First-principles data

When 5H-CaAlSi (space group P-6m2) is calculated with vdW-DF2, the D(E) averaged from about 0.4 eV below to about 0.4 eV above E_F is 0.320 states/eV per atom.